amorphous-phase InGaZnO4, Zn atom (with a share of the trapped electrons; neighbours O at 2.02, 2.02 and 2.03 Å; nearest metal In at 2.50 Å; 5.41 Å from the defect) at an O vacancy holding one H (charge -1; as H on metal; the missing O was bonded to 1 In and 3 Zn; nearest metals Zn at 1.7 Å, Zn at 1.9 Å, Zn at 2.6 Å, In at 3.1 Å and Ga at 3.3 Å) by HSE06 on r²SCAN geometries (remark: such values missed their lab check; a learned potential made the glass; metals trap two of the electrons, and in HSE06 such forms are almost never as stable as charge +1) -> ⁶⁷Zn NQCC (C_Q) 21.0 MHz, electric-field-gradient (EFG) asymmetry η 0.51
O-vacancy defect near the interface of an amorphous Al2O3 film on amorphous InGaZnO4, 1.4 Å into the amorphous Al2O3 from interface 2, at a site bonded to 3 Al by HSE06 (remark: one site in one model; shallow levels aren't counted; a nearby site is lower; a lower state of another sort isn't counted; a lower structure may be missing) -> equilibrium charge state over the entire bandgap of amorphous InGaZnO4 2 e
platinum (Fm-3m, #225), Cl interstitial migration, under 1 bar of Cl2, as if the solution stayed dilute and no compound formed by RPBE + harmonic transition-state theory on rescaled r²SCAN geometries and vibrations (remark: not checked against measurements; run without spin, though r2SCAN would give the crystal moments; the small cell strains the interstitial, raising its energy; the small cell strains the saddle, raising its energy) -> log₁₀ of the permeability Φ (atoms m⁻¹ s⁻¹) at 100 °C -66.5, log₁₀ of the permeability Φ (atoms m⁻¹ s⁻¹) at 400 °C -29.0, log₁₀ of the permeability Φ (atoms m⁻¹ s⁻¹) at 800 °C -11.5
a-HfO2 with an OH site density of 6.7 sites/nm², reaction O-H* + HfCl4 → O-HfCl3* + HCl at a full inhibitor layer of butylphosphonic acid (bound by BuPO3H2 + OH* → PC4H10O3* + H2O; 3.3 per nm²), less one molecule per cell,, 1.19 nm² cell by rev-vdW-DF2//r²SCAN+rVV10 (remark: not checked against measurements; one patch of a glass that a learned potential made) -> reaction energy from the separated reactants to the separated products -0.98 eV
EtCOOH adsorbed on bare Ir(111), coverage 0.98 per nm², intact by r²SCAN+rVV10 -> E_def,surf 0.06 eV, E_def(adsorbate) 0.15 eV, adsorbate-slab interaction energy, excluding deformation energies -1.27 eV, nonlocal correlation contribution to the adsorption energy (dispersion) -0.37 eV
the aqueous equilibrium [Hf(OH)2(H2O)6]²⁺ + Cl⁻ + H⁺ ⇌ [HfCl(OH)(H2O)6]²⁺ + H2O by PBE0-D3(BJ)/SMD//B3LYP-D4 with no outer waters and a literature proton hydration energy (remark: not checked against measurements, and ωB97M-V/SMD's mean absolute error on binding constants is 8.1 log units) -> log K at 25 °C 8.2
a-SiO2 terminated by OH at an areal density of 4.1 nm⁻², band of the Si-O stretch of OH bonded to Si (mixed with the bend of OH bonded to Si; the higher in wavenumber of 2 such; one mode per cell) at the reacting site after the step O-H* + SiMe3Cl → O-SiMe3* + HCl, 1.5 nm² cell by rev-vdW-DF2 (remark: one small patch, and a learned potential made the glass; the product may have lower forms) -> mean bond length ⟨r⟩ of the stretching bonds 1.607 Å
molybdenum disilicide (I4/mmm, #139), free-standing (101) nanofilm (thickness 1.78 nm), 18 atomic layers, both faces Si-terminated and cut 0.99 Å above the next Mo layer, 300 K, current along [010] by r2SCAN (remark: not checked against measurements) -> Sharvin conductance per unit width with E_F shifted by -0.2 eV 9.74 G₀/nm, Sharvin conductance per unit width with E_F shifted by -0.1 eV 8.34 G₀/nm, Sharvin conductance per unit width with E_F shifted by +0.1 eV 7.74 G₀/nm, Sharvin conductance per unit width with E_F shifted by +0.2 eV 6.72 G₀/nm
K6ZnBi5 (Pmmn, #59), r2SCAN structure, axes a < c < b by HSE06 (remark: without dispersion, so weakly bound layers or chains may lie too far apart; its Fermi surface is small, so slight doping could change this greatly) -> G/A (ballistic) across (001) 0.00393 ×10¹⁵ S/m², G/A (ballistic) across (100) 0.0892 ×10¹⁵ S/m², G/A (ballistic) across (010) 0.00627 ×10¹⁵ S/m², G/A (ballistic) across (110) 0.0839 ×10¹⁵ S/m², G/A (ballistic) across (101) 0.0805 ×10¹⁵ S/m², G/A (ballistic) across (011) 0.00541 ×10¹⁵ S/m²
a-Al2O3 with an OH site density of 7.2 sites/nm², reaction O-H* + GaCl3 → O-GaCl2* + HCl, 1.11 nm² cell, gas at 10 Pa by transition-state theory on rev-vdW-DF2//r²SCAN+rVV10 (remark: this method missed its lab check on sticking probabilities; one patch of a glass that a learned potential made; other bonds change too; the saddle covers only part of the step; the slab has a lower form; with estimated vibrations) -> log10(k_rev/s⁻¹) at 250 °C 9.9, base-10 logarithm of the reactive sticking coefficient, 250 °C -0.6
Ge-centred dangling bond with Si₂Ge back-bonds near the SiO2/Si0.75Ge0.25(001) interface with Si0.75Ge0.25 at its own relaxed lattice constant, 0.9 Å into the Si0.75Ge0.25 from interface 1, total charge 0, reaction: Ge• + H2 → Ge-H + H by r²SCAN+rVV10 (remark: one path at one site in one model; the released atom ends up bonded, not free; an end point may not be fully relaxed; the same calculation in HSE06 missed its lab check) -> energy barrier from the initial state to the transition state 1.26 eV, energy of the transition state relative to the final state 0.51 eV, reaction energy (negative = exothermic) 0.76 eV
aluminum nitride, Pb dopant on an Al site, with the pure elements as reservoirs by r²SCAN with HSE06 band edges (remark: not checked against measurements) -> formation energy with the Fermi level at midgap 6.59 eV, defect charge state q (E_F at midgap) 1 e
electron-attachment-induced cleavage of vapor-phase RhF(CO)2 into neutral Rh(CO)2 and the atomic fluorine anion by CCSD(T)//ωB97X-D3(BJ) (remark: not checked against measurements) -> thermodynamic threshold (T = 0 K) 1.15 eV
the aqueous cleavage of the Si-N bond of Si(NH2)3-N(SiH3)2 (a cluster model of silicon nitride) by HF with acetic acid, 3 further explicit waters, etchant at 1 mol/L, its parts already together, associative path by ωB97M-V/SMD//B3LYP-D4 (remark: this method missed its lab check; the change with temperature is unreliable; probably overstates the barrier, as another protonated group would leave first; another path, with a much lower barrier, may be taken instead; ωB97M-V's Si-N barriers are far below those from measured etch rates) -> overall free-energy barrier ΔG‡ (80 °C, largest climb from the reactants or any earlier minimum, even an off-pathway one) 83.4 kJ/mol, decadic logarithm of the Eyring–Polanyi rate per bond in s⁻¹ at 80 °C with the pre-formed etchant complex at 1 mol dm⁻³ 0.5
H-passivated Si(001)-2×1, except at the reaction site, with a single subsurface P atom just below that site, reaction Ge2H6(g) → GeH3* + GeH3* (dissociative adsorption) at the two atoms of one dimer (bare Si and bare Si), 2.36 nm² cell by transition-state theory on rev-vdW-DF2//r²SCAN+rVV10 (remark: r2SCAN+rVV10 missed its lab check on barriers; a lower path may exist) -> log10 of the surface reaction rate constant in s⁻¹, starting from the adsorbed state, at 800 °C 10.3, log10 of the surface reaction rate constant in s⁻¹, starting from the adsorbed state, at 1000 °C 10.7
TiN(100) (clean surface), N atom (bonded to 2 C and Hf, and to Ti of the surface; N-C 1.47 Å, N-Hf 2.16 Å, N-surface Ti 2.29 Å) of intact adsorbed HfCp(NMe2)3, coverage 0.86 per nm² by r²SCAN on r²SCAN+rVV10 geometries -> initial-state Bader charge of N (no core hole) -1.28 e
CH3C overlayer on CoSi(100) with both Co and Si exposed, 1.17 nm² cell by r²SCAN+rVV10//rev-vdW-DF2 (remark: not checked against measurements; the surface itself rearranges; the slab's lower magnetic state isn't used) -> adsorbate formation energy averaged over the layer, 8.5 nm⁻², with chemical potentials set by CH4(g) and H2(g) 2.55 eV, adsorbate formation energy averaged over the layer, 10.2 nm⁻², with chemical potentials set by CH4(g) and H2(g) 2.73 eV
aqueous cleavage of the Si-H bond of Si(OSiH3)2(SiH3)-H (a cluster model of silicon's native oxide) by water, 3 further explicit waters, in pure water, associative path by ωB97M-V/C-PCM//B3LYP-D4 (remark: this method missed its lab check) -> Gibbs free energy of the reactant complex relative to the separated reactants at 25 °C 34.3 kJ/mol, Gibbs free energy of the first transition state (Si-O bond formation and 2 H transfers) relative to the separated reactants at 25 °C 94.9 kJ/mol, ΔG of the adduct intermediate with respect to the separate reactants at 25 °C 85.9 kJ/mol, Gibbs energy ΔG of the second TS (silicon–hydrogen bond cleavage and 2 hydrogen transfers) relative to the separate reactants at 25 °C 105.2 kJ/mol, product-complex free energy at 25 °C, referenced to the free reactants -73.2 kJ/mol
Rh(CH2CHCHCH)Cp adsorbed on Rh(111) by optB88-vdW//rev-vdW-DF2 (remark: the same calculation in rev-vdW-DF2 missed its lab check) -> energy of formation from Rh(s), CH4(g) and H2(g) 7.94 eV
5-layer stack of MoS2 in AbA CaC AbA BaB AcA stacking, sites lettered from the bottom, anions in capitals by LDA (remark: not checked against measurements) -> vdW gap d_vdW between layers 1 and 2 from the bottom (atomic plane to atomic plane) 2.895 Å, vdW gap d_vdW between layers 2 and 3 from the bottom (atomic plane to atomic plane) 2.898 Å, vdW gap d_vdW between layers 3 and 4 from the bottom (atomic plane to atomic plane) 2.928 Å, vdW gap d_vdW between layers 4 and 5 from the bottom (atomic plane to atomic plane) 2.895 Å
t-Hf0.5Zr0.5O2 (100) slab in vacuum (P42/nmc, 8 cation layers), indexed on a 3.6 × 3.6 × 5.2 Å cell, Hf and Zr in alternate planes, in-plane lattice relaxed, with areas as cut, bare by PBEsol on r²SCAN+rVV10 geometries (remark: not checked against measurements) -> E_rel of the parent crystal (reference: bulk monoclinic P21/c) 106.7 meV per cation
fcc Al Σ7(321)[-111] symmetric tilt GB with Cu solute, substituting for Al, 3.35 solute atoms per nm² by r2SCAN -> smallest distance between an copper atom and any aluminum atom 2.45 Å, change in grain boundary normal expansion with respect to the clean boundary -0.16 Å
homogeneous gas-phase protolytic reaction between SiH2Cl2 and CH3CH(CH3)OH producing SiHCl2OCH(CH3)2 and H2 by transition-state theory with Eckart tunneling on r²SCAN-D4//ωB97X-D3(BJ) (remark: the same calculation in ωB97M-V missed its lab check on rates) -> log₁₀ of the rate coefficient in cm³ molecule⁻¹ s⁻¹ at 100 °C in the high-pressure limit -27.6, log₁₀ of the rate coefficient in cm³ molecule⁻¹ s⁻¹ at 200 °C in the high-pressure limit -25.1, log₁₀ of the rate coefficient in cm³ molecule⁻¹ s⁻¹ at 300 °C in the high-pressure limit -23.4, log₁₀ of the rate coefficient in cm³ molecule⁻¹ s⁻¹ at 400 °C in the high-pressure limit -22.2
amorphous In-Zn mixed oxide with a molar In-to-Zn ratio of 1:1, O atom (bonded to 2 In and 2 Zn at 1.89 to 2.15 Å), defect-free, quenched sample 4 by r2SCAN (remark: such values missed their lab check; a learned potential made the glass) -> NQCC C_Q for ¹⁷O 1.60 MHz, electric-field-gradient (EFG) asymmetry η 0.23